First-principles data

r²SCAN run on NdPt in Cmcm finished: electron phonon coupling lambda = 0.35, three lowest branches share of lambda = 40 %, superconducting temperature without 4f moments = 0.00 K, superconducting temperature anisotropic without 4f moments = 0.00 K, Sommerfeld coefficient with phonon enhancement = 4.0 mJ/(K² mol of formula units), states of both spins at Fermi level = 0.62 per eV per atom
PBEsol+SOC run on Hf₃C₂N in #164 finished: electron phonon coupling lambda = 0.28, three lowest branches share of lambda = 13 %, superconducting temperature = 0.00 K, superconducting temperature anisotropic = 0.00 K, Sommerfeld coefficient with phonon enhancement = 2.9 mJ/(K² mol of formula units), states of both spins at Fermi level = 0.16 per eV per atom
r²SCAN run on ScRhSi₂ in #62 finished: electron phonon coupling lambda = 0.22, three lowest branches share of lambda = 10 %, superconducting temperature = 0.00 K, superconducting temperature anisotropic = 0.00 K, Sommerfeld coefficient with phonon enhancement = 1.9 mJ/(K² mol of formula units), states of both spins at Fermi level = 0.16 per eV per atom
r²SCAN run on Zr₅Ni₄Al in #83 finished: electron phonon coupling lambda = 0.49, three lowest branches share of lambda = 32 %, superconducting temperature = 0.77 K, superconducting temperature anisotropic = 0.87 K, superconducting temperature by McMillan's formula = 0.92 K, superconducting temperature by Allen and Dynes formula = 0.94 K
r²SCAN run on ErNiP in #194 finished: electron phonon coupling lambda = 0.33, three lowest branches share of lambda = 15 %, superconducting temperature without 4f moments = 0.00 K, superconducting temperature anisotropic without 4f moments = 0.00 K, Sommerfeld coefficient with phonon enhancement = 4.1 mJ/(K² mol of formula units), states of both spins at Fermi level = 0.44 per eV per atom
PBEsol run on EuMgPd in #62 finished: electron phonon coupling lambda (carriers by spin, minority) = 0.18, transport electron phonon coupling (carriers by spin, minority) = 0.18
PBEsol+SOC run on Sr2Ca6Ir in Fm-3m finished: electron phonon coupling lambda = 0.16, three lowest branches share of lambda = 23 %, superconducting temperature = 0.00 K, superconducting temperature anisotropic = 0.00 K, Sommerfeld coefficient with phonon enhancement = 22 mJ/(K² mol of formula units), states of both spins at Fermi level = 0.90 per eV per atom
r²SCAN run on ζ-Fe2N-type W₂C finished: electron phonon coupling lambda = 0.77, three lowest branches share of lambda = 16 %, superconducting temperature = 6.7 K, superconducting temperature anisotropic = 6.8 K, superconducting temperature by McMillan's formula = 7.3 K, superconducting temperature by Allen and Dynes formula = 7.7 K; vs lab value: W2C (L'3, P63/mmc): superconducting temperature 2.74 K
r²SCAN run on HoAu3Al7 in R-3c finished: electron phonon coupling lambda = 0.21, three lowest branches share of lambda = 11 %, superconducting temperature without 4f moments = 0.00 K, superconducting temperature anisotropic without 4f moments = 0.00 K, Sommerfeld coefficient with phonon enhancement = 5.8 mJ/(K² mol of formula units), states of both spins at Fermi level = 0.18 per eV per atom
r²SCAN run on Ni3InN in Pm-3m finished: electron phonon coupling lambda = 0.25, three lowest branches share of lambda = 27 %, superconducting temperature = 0.00 K, superconducting temperature anisotropic = 0.00 K, Sommerfeld coefficient with phonon enhancement = 4.3 mJ/(K² mol of formula units), states of both spins at Fermi level = 0.29 per eV per atom
r²SCAN run on Sc₂Pt in #62 finished: electron phonon coupling lambda = 0.47, three lowest branches share of lambda = 22 %, superconducting temperature = 0.61 K, superconducting temperature anisotropic = 0.65 K, superconducting temperature by McMillan's formula = 0.76 K, superconducting temperature by Allen and Dynes formula = 0.77 K
r²SCAN run on L12 TiAl₃ in #221 finished: electron phonon coupling lambda = 0.33, three lowest branches share of lambda = 41 %, superconducting temperature = 0.00 K, superconducting temperature anisotropic = 0.19 K, Sommerfeld coefficient with phonon enhancement = 6.5 mJ/(K² mol of formula units), states of both spins at Fermi level = 0.52 per eV per atom
PBEsol+SOC run on Ir₂GaAl in #123 finished: electron phonon coupling lambda = 0.19, three lowest branches share of lambda = 71 %, superconducting temperature = 0.00 K, superconducting temperature anisotropic = 0.00 K, Sommerfeld coefficient with phonon enhancement = 2.8 mJ/(K² mol of formula units), states of both spins at Fermi level = 0.25 per eV per atom
r²SCAN run on eta-Ti₃NiAl₂N finished: electron phonon coupling lambda = 0.18, three lowest branches share of lambda = 3 %, superconducting temperature = 0.00 K, superconducting temperature anisotropic = 0.00 K, Sommerfeld coefficient with phonon enhancement = 5.3 mJ/(K² mol of formula units), states of both spins at Fermi level = 0.27 per eV per atom
PBEsol+SOC run on half-Heusler MgPtSb finished: electron phonon coupling lambda = 0.36, three lowest branches share of lambda = 56 %, superconducting temperature = 0.00 K, superconducting temperature anisotropic = 0.00 K, Sommerfeld coefficient with phonon enhancement = 3.9 mJ/(K² mol of formula units), states of both spins at Fermi level = 0.40 per eV per atom
r²SCAN run on YRu₂P₂ in #139 finished: electron phonon coupling lambda = 0.40, three lowest branches share of lambda = 27 %, superconducting temperature = 0.39 K, superconducting temperature anisotropic = 0.51 K, superconducting temperature by McMillan's formula = 0.45 K, superconducting temperature by Allen and Dynes formula = 0.46 K